Simulation summary

non-crystalline Zn2SiO4, reaction Si-O + H2 → Si-H + H-O of one molecule with one Si-O bond, at one 1.6 Å bond picked for a low transition state, with the attacked Si bonded to 4 O, and the leaving O to 1 Si and 1 Zn at an angle of 109° to the bond by PBE0-D3(BJ) on r2SCAN+rVV10 geometries (remark: not checked against measurements; a learned potential made the glass; the search is unsure in glasses with a metal) -> energy of the unreacted molecule adjacent to the bond vs. the isolated molecule and guest-free glass -0.09 eV
Li on Ta's site in amorphous Ir45Ta55, mean over sites by PBEsol on r2SCAN geometries (remark: not checked against measurements; a learned potential made the glass; only 2 sites gave a value) -> E_sub with μ_Li and μ_Ta set to the bulk elements 0.83 eV